DFT results

Q: What does r²SCAN+D3(BJ) give for Sb5Te2 (I4/mmm)?
A: The volume per atom is 31.0 Å³/atom.